sapphire (aluminum oxide), In incorporated on the Al sublattice (In$_\text{Al}$), spin magnetic moments of 0 and 1 μB in charge states 0 and -1, respectively by r2SCAN (remark: one charge is never the lowest (negative U); from an extrapolated curve; such values missed their lab check) => energy released on relaxing charge state -1 from the equilibrium geometry of charge state 0 to its own 1.38 eV, Huang-Rhys parameter for charge state -1, from the relaxed geometry of charge state 0 31